Computed values

Within r2SCAN, GaZnY (space group #186) (at 4 GPa) is found to have a density of states within about 0.2 eV of the Fermi level of 0.131 states/eV per atom.
Within HSE06, TaTe2 (space group R3m) is found to have a density of states within about 0.2 eV of the Fermi level of 0.717 states/eV per atom and a mean Fermi velocity of 3.274 10⁵ m/s.
InCaGe (space group #12) (lattice fixed to that of SrInGe) was studied in HSE06, where its density of states within about 0.2 eV of the Fermi level equals 0.235 states/eV per atom.
Ga₄NP₂Sb (space group #160) was studied in r2SCAN, where its density of states within about 0.2 eV of the Fermi level equals 0.117 states/eV per atom.
anti-ThCr2Si2-type BiEr₂O₂ was studied in AM05+U, where its density of states within about 0.2 eV of the Fermi level equals 1.934 states/eV per atom, its spin polarisation near the Fermi level equals -90.54 % and its largest spin moment on one atom equals 2.678 μB.
CuRhTe₄ (space group #10) (at 4 GPa) was studied in r2SCAN+SOC, where its density of states within about 0.2 eV of the Fermi level equals 0.391 states/eV per atom.
Within HSE06, NbLuGe₄ (space group #38) is found to have a density of states within about 0.2 eV of the Fermi level of 0.138 states/eV per atom.
Al₂CuMn (space group #123) was studied in LDA+SOC, where its density of states within about 0.2 eV of the Fermi level equals 0.515 states/eV per atom, its largest spin moment on one atom equals 2.042 μB and its largest orbital moment on one atom, in size equals 0.020 μB.